DFT results

ordered MoS$_{1.5}$Te$_{0.5}$ (space group No. 156), uniaxially strained by -0.75% along [0001] | PET-OMat-S+D3(BJ) (machine-learned potential) | strain energy: 0.196 meV per atom | uniaxial tensile stress (negative in compression): -0.441 GPa
ordered MoSe$_{0.75}$S$_{1.25}$ (space group No. 8), ε$_{biax}$ = -2.4% in the (100) plane | r²SCAN+D3(BJ) | maximum distance from Mo to its first-shell neighbors: 2.515 angstrom | (100) out-of-plane strain: 1.023 %
MnPSe$_3$ (space group No. 148), at a pressure of 8 GPa | HSE06 | net magnetic moment μ: 0.00 μB/atom
InN$_4$Sc$_2$Y (space group No. 119) | PBEsol | atomic volume: 12.4 A^3/atom
HfMoO$_8$Ti$_2$ (space group No. 65) | CHGNet 0.3.0 (machine-learned potential) | lowest optical phonon frequency at Γ (imaginary shown as negative): -151.7 cm⁻¹
ordered Ta$_{0.5}$Nb$_{0.5}$P (space group No. 5) | LDA | atomic volume: 15.3 A^3/atom
SnGe2S3 (space group I4/mmm) | PBE | atomic volume: 21.9 A^3/atom
CN$_2$NbTa$_2$ (space group No. 6), in the Ta$_2$VCN$_2$ lattice | LDA | mean density of states in a window of roughly ±0.2 eV centred on E$_F$: 0.223 states/eV per atom
MgO (space group No. 225), +1.6% equibiaxial strain in (111), other strain components zero | PBE | static dielectric constant ε$_0$: 11.9; vs expt.: unstrained MgO (cubic, Fm-3m): static permittivity 9.6
HfPtSe$_2$Te$_2$ (space group No. 6) | PBE+D3(BJ) | atomic volume: 24.4 A^3/atom
ordered NiAs$_{0.5}$Sb$_{0.5}$ (space group No. 187), at a pressure of 4 GPa | PBE | mean density of states in a window of roughly ±0.2 eV centred on E$_F$: 0.520 states/eV per atom | average v$_F$: 5.872 10⁵ m/s
Al$_2$AsGa$_4$P$_5$ (space group No. 8), ε$_{biax}$ = +1% in the (001) plane | PBE | hole eff. mass (directional harmonic avg.): 0.287 m_0
Al$_8$As$_3$P$_2$Sb$_3$ (space group No. 156) | PBE | atomic volume: 25.2 A^3/atom
HfO$_8$TaTi$_2$ (space group No. 65) | WC | largest local magnetic moment (spin contribution): 0.336 Bohr magnetons
epsilon1-Cu$_3$Ge, shear strain of +2.4% between the [001] and [100] directions | PET-OMat-S (machine-learned potential) | strain energy: 1.013 meV per atom | stress in shear: 1.072 GPa
ordered Si$_{0.5}$Ge$_{0.5}$C (space group No. 187) | vdW-DF-C09 | atomic volume: 14.7 A^3/atom